Simulation summary

ordered W₀.₅Mo₀.₅Si₂ (No. 12) ((001)-plane biaxial strain: +2%, cell clamped out of plane) was studied in GGA-PBE, where its mean density of states in a window of roughly ±0.2 eV centred on EF equals 0.099 states/eV per atom.

Within vdW-DF-cx, MgGePBi (No. 160) (in the MgGePSb lattice) is found to have a mean density of states in a window of roughly ±0.2 eV centred on EF of 0.614 states/eV per atom.

the yttrium rhodium germanide YRh₂Ge₂ (No. 139) was studied in LDA, where its mean density of states in a window of roughly ±0.2 eV centred on EF equals 0.468 states/eV per atom.

Within LDA, Ni2Ge (P63/mmc) (at 6 GPa) is found to have a mean density of states in a window of roughly ±0.2 eV centred on EF of 0.583 states/eV per atom.

ordered CuSe₀.₅Te₀.₅ (No. 187) (uniaxial strain ∥ [0001]: -1.6%) was studied in GGA-PBE, where its mean density of states in a window of roughly ±0.2 eV centred on EF equals 0.582 states/eV per atom and its avg. Fermi velocity vF equals 6.485 10⁵ m/s.

Pd₆GeBi (No. 166) was studied in r²SCAN, where its mean density of states in a window of roughly ±0.2 eV centred on EF equals 0.513 states/eV per atom.

the Hf-Nb compound Hf₂Nb₃ (No. 69) (+1.5% (100) biaxial strain) was studied in GGA-PBE, where its mean density of states in a window of roughly ±0.2 eV centred on EF equals 1.571 states/eV per atom, its strain energy equals 2.615 meV/atom and its mean biaxial stress (tension positive) equals 1.809 GPa.

Within GGA-PBE, tetragonal strontium disilicide (-1.5% (110) biaxial strain) is found to have a mean density of states in a window of roughly ±0.2 eV centred on EF of 0.302 states/eV per atom, a strain energy of 4.623 meV/atom and a mean biaxial stress (tension positive) of -2.200 GPa.

Within rev-vdW-DF2, the Au-Sn compound AuSn₂ (No. 225) (in the PtSn₂ lattice) is found to have a mean density of states in a window of roughly ±0.2 eV centred on EF of 0.498 states/eV per atom and an avg. Fermi velocity vF of 9.969 10⁵ m/s.

Within GGA-PBEsol, the Ag-In-Sn compound Ag₂InSn (No. 123) is found to have a mean density of states in a window of roughly ±0.2 eV centred on EF of 0.327 states/eV per atom and an avg. Fermi velocity vF of 11.57 10⁵ m/s.

the manganese nickel silver phosphide Mn₃Ni₂AgP₃ (No. 38) was studied in LDA, where its mean density of states in a window of roughly ±0.2 eV centred on EF equals 0.633 states/eV per atom, its degree of spin polarisation around EF equals -38.41 % and its largest single-site spin moment (m_max) equals 2.087 Bohr magnetons.

Within GGA-PBE, ordered InGa₀.₅Al₀.₅Se₃ (No. 146) (uniaxial strain ∥ [0001]: +1.5%) (remark: doubtful) is found to have a mean density of states in a window of roughly ±0.2 eV centred on EF of 0.014 states/eV per atom.

Within GGA-PBE, the hafnium titanium nitride HfTi₂N₃ (No. 71) is found to have a mean density of states in a window of roughly ±0.2 eV centred on EF of 0.417 states/eV per atom.

Within GGA-PBEsol, the calcium hafnium nickel silicide CaHfNi₄Si₄ (No. 12) (uniaxial strain ∥ [100]: -2%) is found to have a mean density of states in a window of roughly ±0.2 eV centred on EF of 0.563 states/eV per atom, a strain energy of 2.733 meV/atom and a uniaxial stress (+ tensile, − compressive) of -3.187 GPa.

Within RPBE, the hafnium tungsten carbide Hf₄WC₅ (No. 166) is found to have a mean density of states in a window of roughly ±0.2 eV centred on EF of 0.193 states/eV per atom.

Experimentally, unstrained Fe0.6Ni0.4 (alloy, Fm-3m) has an ordered moment of 2.44 μB (polycrystal, for Fe, 298 K, disordered, neutron scattering). Within rSCAN, the Fe-Ni compound Fe₃Ni₂ (No. 69) (+0.5% (001) biaxial strain) is found to have a mean density of states in a window of roughly ±0.2 eV centred on EF of 0.742 states/eV per atom, a degree of spin polarisation around EF of -63.71 % and a largest single-site spin moment (m_max) of 2.766 Bohr magnetons.

ZrTa2NbN4 (Cmmm) was studied in rSCAN, where its mean density of states in a window of roughly ±0.2 eV centred on EF equals 0.372 states/eV per atom.

Within r2SCAN+rVV10, platinum diantimonide (No. 164) is found to have a mean density of states in a window of roughly ±0.2 eV centred on EF of 0.528 states/eV per atom and an avg. Fermi velocity vF of 9.674 10⁵ m/s.

Within PW91, Cd3BiNAs2 (P-6m2) (at 3 GPa) is found to have a mean density of states in a window of roughly ±0.2 eV centred on EF of 0.216 states/eV per atom.

A sheet of MoSnS4 (on the lattice of ZrSnS4) was studied in GGA-PBE (remark: doubtful), where its mean density of states in a window of roughly ±0.2 eV centred on EF equals 0.409 states/eV per atom.

hexagonal lutetium disilicide was studied in PBE+D3, where its mean density of states in a window of roughly ±0.2 eV centred on EF equals 0.550 states/eV per atom and its avg. Fermi velocity vF equals 6.923 10⁵ m/s.

Within GGA-PBEsol, the potassium iron cobalt selenide K₂FeCoSe₄ (No. 5) is found to have a mean density of states in a window of roughly ±0.2 eV centred on EF of 0.490 states/eV per atom, a degree of spin polarisation around EF of 84.61 % and a largest single-site spin moment (m_max) of 2.683 Bohr magnetons.

Within vdW-DF-cx, NbPI (No. 187) is found to have a mean density of states in a window of roughly ±0.2 eV centred on EF of 0.663 states/eV per atom.

Within r²SCAN, SnReSe₂Te₂ (No. 6) (P = 3 GPa) is found to have a mean density of states in a window of roughly ±0.2 eV centred on EF of 0.413 states/eV per atom.

the platinum nickel germanide Pt₂NiGe₂ (No. 38) (+1% [100] uniaxial strain, lateral dimensions fixed) was studied in GGA-PBE, where its mean density of states in a window of roughly ±0.2 eV centred on EF equals 0.436 states/eV per atom, its strain energy equals 1.194 meV/atom and its uniaxial stress (+ tensile, − compressive) equals 2.547 GPa.

Within PBE+D3(BJ), Ti2VS4Se2 (P3m1) (-3% biaxial strain in the (0001) plane, other dimensions held) is found to have a mean density of states in a window of roughly ±0.2 eV centred on EF of 0.404 states/eV per atom, a degree of spin polarisation around EF of 1.42 %, a largest single-site spin moment (m_max) of 0.595 Bohr magnetons and a mean biaxial stress (tension positive) of -4.666 GPa.

Within GGA-PBE, GeHf₃C₃Sn (No. 160) is found to have a mean density of states in a window of roughly ±0.2 eV centred on EF of 0.240 states/eV per atom.

the lead bismuth niobium oxide Pb₂BiNbO₆ (No. 123) was studied in WC, where its mean density of states in a window of roughly ±0.2 eV centred on EF equals 0.181 states/eV per atom.

Within GGA-PBEsol, rock-salt HfN (Fm-3m) is found to have a mean density of states in a window of roughly ±0.2 eV centred on EF of 0.311 states/eV per atom and an avg. Fermi velocity vF of 10.78 10⁵ m/s.

Cu₃AsSe₄ (No. 121) (+1% (001) biaxial strain) was studied in RPBE, where its mean density of states in a window of roughly ±0.2 eV centred on EF equals 0.333 states/eV per atom.

PtNi3GeSi3 (Pm) was studied in LDA, where its mean density of states in a window of roughly ±0.2 eV centred on EF equals 0.296 states/eV per atom.

Within LDA, AuBe5-type LuCu₅ (+1% (001) biaxial strain) is found to have a mean density of states in a window of roughly ±0.2 eV centred on EF of 0.536 states/eV per atom.